DFT results

We ran r²SCAN on a (10-11)-oriented surface of UHf4N5 (uranium hafnium nitride) [R-3m] and found that its surface energy per unit area is 2.35 J/m^2.
When a (101)-oriented surface of TiZnGa2 intermetallic [P4/mmm] is calculated with r²SCAN, the surface energy per unit area is 1.49 J/m^2.